Simulation summary

crystal & case & method & remark & saddle-point distance R(H···Cl) of the bond formed in the reaction [Å] & saddle-point distance R(Ti···O) of the bond formed in the reaction [Å] & saddle-point distance R(O···H) of the bond broken in the reaction [Å] & saddle-point distance R(Ti···Cl) of the bond broken in the reaction [Å] \\
\hline
α-cristobalite SiO$_{2}$(101) at a hydroxyl coverage of 4.9 nm⁻² (one OH per silanol Si) & reaction La-O-H* + TiCl4 → La-O-TiCl3* + HCl (next cycle's ligand exchange; following O-H* + LaCp3 → O-La(C5H5)2* + CpH and then O-La(C5H5)2* + H2O → O-La(C5H5)(OH)* + CpH and then O-La(C5H5)(OH)* + H2O → O-La(OH)2* + CpH; the grafted La is bonded to two O and two OH of the surface), in-plane supercell area of 1.63 nm² & r2SCAN+rVV10 & the starting surface has a lower form & 1.61 & 1.77 & 1.15 & 3.26 \\